Simulation summary

| Formula | Space group | System | Functional | Work function [eV] |
|---|---|---|---|---|
| Sc3NiC4 | Immm | (001) surface, ending in Sc over 2 C | DFT-r2SCAN | 1.93 |
| CoAl3 | Pnma | (100) surface, ending in Al over Co | DFT-r2SCAN | 4.33 |
| BiLa2N(001) | P4/nmm | outermost layer La, subsurface Bi | r2SCAN+rVV10 | 3.61 |
| CaZn2Si2 | I4/mmm | (001) surface, ending in half a plane of Ca over Si | DFT-r2SCAN | 3.38 |
| NpAsS(001) | P21/m | outermost layer S, subsurface Np | DFT-r2SCAN | 4.58 |
| AlPtTb(100) | Pnma | outermost layer Tb, subsurface Al | DFT-r2SCAN | 2.78 |
| B20 manganese silicide(111) | P213 | outermost layer half a layer of Si, subsurface Mn | DFT-r2SCAN | 4.29 |
| Au2Pt3Ba(11-21) | P6/mmm | outermost layer half a layer of Pt, subsurface BaPt2Au2 | DFT-r2SCAN | 4.28 |
| NiLaSb(0001) | P63/mmc | outermost layer half a layer of La, subsurface NiSb | DFT-r2SCAN | 1.67 |
| MnCu3 | I4/mmm | (101) surface, ending in Cu over Cu and Cu | DFT-r2SCAN | 4.21 |
| PtNi(100) | C2/m | outermost layer Pt, subsurface Ni | DFT-r2SCAN | 5.24 |
| BaZnBi2 | I4/mmm | (101) surface, ending in Bi over Zn | r2SCAN+rVV10 | 3.32 |
| Sc3Ru3GeP2 | P-62m | (0001) surface, ending in Ru3P2 over Sc3Ge | DFT-r2SCAN | 4.90 |
| Mn3FeB4 | Pm | (100) surface, ending in MnB over MnB and FeB | DFT-r2SCAN | 4.67 |
| MnPt | P4/mmm | (101) surface, ending in MnPt over MnPt | DFT-r2SCAN | 4.92 |
| In2RhLi(100) | Fm-3m | outermost layer 2 In, subsurface LiRh | DFT-r2SCAN | 4.10 |
| AlZnLa2(100) | P4/mmm | outermost layer 2 La, subsurface ZnAl | DFT-r2SCAN | 2.95 |
| Au2NpSi2(101) | I4/mmm | outermost layer Np, subsurface Au | DFT-r2SCAN | 2.49 |
| Ru3Sc3Ge2B(10-10) | P-62m | outermost layer Sc, subsurface Ge | DFT-r2SCAN | 4.01 |
| YSi3 | I4/mmm | (001) surface, ending in Y over 4 Si | DFT-r2SCAN | 3.40 |
| Ru2MnGe | Fm-3m | (111) surface, ending in Ge over Ru | DFT-r2SCAN | 5.17 |
| Mg2Y4C(110) | Cmmm | outermost layer Y, subsurface YC | DFT-r2SCAN | 2.74 |
| Sc4CSb2(101) | I4/mmm | outermost layer Sb, subsurface Sc | DFT-r2SCAN | 4.04 |
| AgPd4Ba2Sb3(100) | P-4m2 | outermost layer BaPd2Sb2, subsurface BaPd2AgSb | DFT-r2SCAN | 3.87 |
| Ir4NiMn3(001) | Pmmm | outermost layer MnIr, subsurface NiIr | DFT-r2SCAN | 4.98 |
| InZr6Sc(101) | P4/mmm | outermost layer half a layer of Zr, subsurface ZrIn | DFT-r2SCAN | 3.44 |
| Sr2Ir4AlSi3 | P-4m2 | (101) surface, ending in half a plane of Sr over IrSi | DFT-r2SCAN | 2.99 |
| Ag5Eu(10-10) | P6/mmm | outermost layer EuAg, subsurface Ag | DFT-r2SCAN | 3.11 |
| Ti4CN3(01-15) | R-3m | outermost layer N, subsurface Ti, N, Ti and C | DFT-r2SCAN | 3.80 |
| Heusler Rh2CuSn | Fm-3m | (100) surface, ending in 2 Rh over CuSn | DFT-r2SCAN | 4.24 |
| InAu2Pr(111) | Fm-3m | outermost layer In, subsurface Au | DFT-r2SCAN | 4.41 |
| GdB2 (gadolinium diboride) | P6/mmm | (0001) surface plane, outermost layer half a layer of Gd, subsurface 2 B | DFT-r2SCAN | 3.11 |